Task: estimate the DFT-PBEsol result for Ca2Mg3Al (space group R-3m).
Answer: bulk modulus 36 GPa

Q: What does DFT-PBEsol give for In2Ga2As2PSb (space group P2, No. 3)?
A: The bulk modulus is 59 GPa.

Q: What does DFT-PBEsol give for Mo2IrNi (space group P4/mmm)?
A: The bulk modulus is 300 GPa.

Task: estimate the DFT-PBEsol result for PtCoW2 (space group Pmm2, No. 25).
Answer: bulk modulus 315 GPa

Task: estimate the MACE-MPA-0 (machine-learned potential) result for Pd2InAl (space group P4/mmm).
Answer: bulk modulus 120 GPa

Q: What does DFT-PBEsol give for Al2MgSe4 (space group P-42m, No. 111)?
A: The bulk modulus is 41 GPa.

Task: estimate the MACE-MPA-0 (machine-learned potential) result for RuCu2 (space group Immm).
Answer: bulk modulus 193 GPa

Q: What does DFT-PBEsol give for AgCuTi (space group P6_3/mmc, No. 194)?
A: The bulk modulus is 142 GPa.

Q: What does DFT-HSE06 give for Rh5W3 (space group Amm2, No. 38)?
A: The bulk modulus is 326 GPa.

Task: estimate the DFT-PBEsol result for In3Co2Ni (space group P4/mmm, No. 123).
Answer: bulk modulus 145 GPa

Task: estimate the MACE-MPA-0 (machine-learned potential) result for Cu10AgAu (space group C2/m).
Answer: bulk modulus 127 GPa

Task: estimate the SevenNet-l3i5 (machine-learned potential) result for FeZn5 (space group R32) (remark: not the ground state).
Answer: bulk modulus 98 GPa

Task: estimate the DFT-PBEsol result for SnAg4Ni (space group C2/m, No. 12).
Answer: bulk modulus 117 GPa

Task: estimate the PET-OMat-S (machine-learned potential) result for AlNi4Co2Ge5 (space group I4/mmm, No. 139).
Answer: bulk modulus 133 GPa

Q: What does PBEsol+D3(BJ) give for CdMg3STe3 (space group R3m, No. 160)?
A: The bulk modulus is 43 GPa.

Task: estimate the PET-OMAD-S (machine-learned potential) result for Cd4Hg2S3Te3 (space group Cm).
Answer: bulk modulus 47 GPa

Task: estimate the DFT-r2SCAN result for ZnAu2Sr2Si5 (space group Amm2, No. 38).
Answer: bulk modulus 80 GPa

Q: What does MACE-MPA-0+D3(BJ) (machine-learned potential) give for SnAl2ZnN4 (space group I-4, No. 82)?
A: The bulk modulus is 178 GPa.

Task: estimate the DFT-r2SCAN result for Sn2AsTe (space group R-3m, No. 166).
Answer: bulk modulus 56 GPa

Task: estimate the DFT-PBEsol result for Co3CdGe2 (space group P6/mmm, No. 191).
Answer: bulk modulus 159 GPa

Q: What does PET-OMAD-S (machine-learned potential) give for B2CSe (space group I-42d, No. 122)?
A: The bulk modulus is 198 GPa.

Q: What does DFT (LDA) give for AlInTe3 (space group Cmc2_1, No. 36)?
A: The bulk modulus is 30 GPa.

Q: What does DFT-PBEsol give for Zn8Ni (space group I4/mmm, No. 139)?
A: The bulk modulus is 108 GPa.

Q: What does DFT-PBEsol give for TiRh2Pd (space group P4/mmm)?
A: The bulk modulus is 243 GPa.

Task: estimate the PET-OMat-S (machine-learned potential) result for AlGa3P3N (space group R3m, No. 160).
Answer: bulk modulus 87 GPa

Task: estimate the DFT-PBEsol result for Cd2TlMn3Ti6 (space group Cmmm, No. 65).
Answer: bulk modulus 136 GPa

Task: estimate the SevenNet-l3i5 (machine-learned potential) result for Ni5ZnSe (space group P4/mmm).
Answer: bulk modulus 144 GPa

Q: What does DFT-r2SCAN give for V3Ru (space group Pm-3n)?
A: The bulk modulus is 240 GPa.

Q: What does DFT-PBEsol give for Y2OSeF2 (space group R-3m)?
A: The bulk modulus is 116 GPa.

Task: estimate the DFT-PBEsol result for Y3ZnAlIn (space group I4/mmm).
Answer: bulk modulus 68 GPa

Q: What does DFT-HSE06 give for RhYBC (space group P4/nmm, No. 129)?
A: The bulk modulus is 179 GPa.

Q: What does DFT-PBEsol give for ZnMgLi2H6 (space group R3, No. 146)?
A: The bulk modulus is 46 GPa.